Computed values

Within r2SCAN+U+rVV10, monoclinic FeUCl6 in C2/m, monoclinic is found to have an average atomic basin volume of iron from Bader analysis of 10.8 Å3, an average atomic basin volume of uranium from Bader analysis of 18.8 Å3 and an average atomic basin volume of chlorine from Bader analysis of 29.6 Å3. Y3Mg3CuGa2 in P-62m was studied in r²SCAN, where its average atomic basin volume of yttrium from Bader analysis equals 18.1 Å3, its average atomic basin volume of magnesium from Bader analysis equals 8.6 Å3, its average atomic basin volume of copper from Bader analysis equals 41.5 Å3 and its average atomic basin volume of gallium from Bader analysis equals 38.6 Å3. Within r2SCAN+rVV10, monoclinic Cs2Ac2NpSe6 in C2/m, monoclinic is found to have an average atomic basin volume of cesium from Bader analysis of 40.2 Å3, an average atomic basin volume of actinium from Bader analysis of 26.3 Å3, an average atomic basin volume of neptunium from Bader analysis of 20.7 Å3 and an average atomic basin volume of selenium from Bader analysis of 41.6 Å3. Within r²SCAN, monoclinic Ca2Mn2Ge2N in C2/m, monoclinic is found to have an average atomic basin volume of calcium from Bader analysis of 13.4 Å3, an average atomic basin volume of manganese from Bader analysis of 14.0 Å3, an average atomic basin volume of germanium from Bader analysis of 26.7 Å3 and an average atomic basin volume of nitrogen from Bader analysis of 15.8 Å3. Within r²SCAN, tetragonal YW2Si2C in P4/mmm, tetragonal is found to have an average atomic basin volume of yttrium from Bader analysis of 14.9 Å3, an average atomic basin volume of tungsten from Bader analysis of 15.8 Å3, an average atomic basin volume of silicon from Bader analysis of 17.9 Å3 and an average atomic basin volume of carbon from Bader analysis of 11.1 Å3. rhombohedral zirconium tungsten molybdate in R3, rhombohedral was studied in r²SCAN, where its average atomic basin volume of zirconium from Bader analysis equals 10.2 Å3, its average atomic basin volume of tungsten from Bader analysis equals 10.6 Å3, its average atomic basin volume of molybdenum from Bader analysis equals 10.2 Å3 and its average atomic basin volume of oxygen from Bader analysis equals 16.6 Å3. tetragonal FeTaMoO6 in P42nm, tetragonal was studied in r2SCAN+U, where its average atomic basin volume of iron from Bader analysis equals 9.4 Å3, its average atomic basin volume of tantalum from Bader analysis equals 9.0 Å3, its average atomic basin volume of molybdenum from Bader analysis equals 9.4 Å3 and its average atomic basin volume of oxygen from Bader analysis equals 12.5 Å3. Within r2SCAN+U, La4Ni3O8 in I4/mmm is found to have an average atomic basin volume of lanthanum from Bader analysis of 17.7 Å3, an average atomic basin volume of nickel from Bader analysis of 12.4 Å3 and an average atomic basin volume of oxygen from Bader analysis of 12.5 Å3.